Calculated properties

## cubic zinc sulfate (ZnSO4) (F-43m)
DFT-r2SCAN results
net moment: 0.00 μB per atom

## orthorhombic FeNa2O3 (Fddd)
r2SCAN+U results
density: 3.88 g/cm³

## Lu2Fe3Si (P63/mmc)
DFT-PBE results
energy of formation: -0.41 eV per atom

## cubic AlMnFe2 (Fm-3m)
DFT-r2SCAN results
net moment: 1.91 μB per atom
experiment: saturation moment per atom 0.395 μB (L2_1)

## orthorhombic Sc4YSi3 (Cmcm)
DFT-PBE results
density: 3.56 g/cm³
energy above competing phases: 4 meV/atom
cohesive energy: 5.05 eV/atom
states at Fermi level: 0.71 per eV per atom

## orthorhombic Pt2NiCuO6 (Immm)
PET-OMat, harmonic, on a structure that the potential relaxed and DFT didn't results
lowest optical phonon at Γ (negative if imaginary) by a learned potential: 107 cm⁻¹
highest phonon at Γ without the LO shift by a learned potential: 721 cm⁻¹
lowest phonon among the waves that double the cell (negative if imaginary) by a learned potential: 36 cm⁻¹
most imaginary phonon (negative, or 0 if there is none) by a learned potential: 0 cm⁻¹
top of the phonon spectrum by a learned potential: 721 cm⁻¹
mean phonon frequency by a learned potential: 372 cm⁻¹

## LaReN3 (R-3c)
DFT-r2SCAN results
density: 9.96 g/cm³
cohesive energy: 6.11 eV/atom
states at Fermi level: 0.21 per eV per atom

## monoclinic KMn2O4H (P21/m)
r2SCAN+U+rVV10 results
energy of formation: -1.80 eV per atom

## orthorhombic V2LaB6 (Immm)
DFT-PBE results
bulk modulus: 213 GPa

## Ti2Ru4GeSi (P4/mmm)
DFT-r2SCAN results
bulk modulus: 258 GPa

## hexagonal KCs2As (P63/mmc)
DD-r2SCANH with spin-orbit coupling results
theoretical band gap: 1.00 eV

## Zr3Cu4Ge4 (Immm)
DFT-r2SCAN results
net moment: 0.00 μB per atom

## rhombohedral Ni6Mn7Li7Ge7 (R3)
DFT-r2SCAN results
density: 6.30 g/cm³
cohesive energy: 3.59 eV/atom
states at Fermi level: 0.20 per eV per atom

## monoclinic Ba3Si2As4 (C2/c)
r2SCAN+rVV10 results
density: 4.69 g/cm³
energy above competing phases: -6 meV/atom
cohesive energy: 4.17 eV/atom

## Tl2Mg2Pt3Se6 (R-3m)
r2SCAN+rVV10 results
density: 8.37 g/cm³
energy above competing phases: -4 meV/atom
cohesive energy: 4.08 eV/atom

## tetragonal Ga6PdLa (P4/mmm)
DFT-r2SCAN results
volume: 19.0 Å³ per atom

## Ba3NbSb5 (P63/mcm)
DFT-r2SCAN results
density: 6.22 g/cm³
energy above competing phases: 94 meV/atom
cohesive energy: 3.66 eV/atom
states at Fermi level: 0.87 per eV per atom

## PbFeF5 (C2/c)
a study of an altermagnet's splitting in HSE06 (with r2SCAN+U's k-mesh correction) results
mean altermagnetic splitting in HSE06: 0.098 eV

## monoclinic Cr2O4F (C2/c)
DFT-PBE results
largest atomic moment: 2.12 μB
magnetisation: 0.00 T
lead of parallel spins over the best other order: -36 meV per magnetic atom

## orthorhombic HfAg2Rb2S4 (C222)
r2SCAN+rVV10 results
energy of formation: -1.19 eV per atom

## Bi2HfO4F2 (I4/mmm), compare: mixture
BEEF-vdW against the same mixture results
energy in BEEF-vdW above the mixture of its competing phases: 47 meV per atom

## trirutile lithium hexafluorogermanate
DFT-r2SCAN results
density: 3.66 g/cm³
energy above competing phases: -72 meV/atom
cohesive energy: 4.34 eV/atom

## monoclinic lithium metaborate (LiBO2) (P21/c)
DFT-HSE06 results
bulk modulus in HSE06: 61 GPa
shear modulus in HSE06: 31 GPa
Young's modulus in HSE06: 80 GPa

## tetragonal NiBaN (P42/mmc)
r2SCAN+rVV10 results
density: 6.35 g/cm³
cohesive energy: 4.54 eV/atom
states at Fermi level: 0.414 per eV per atom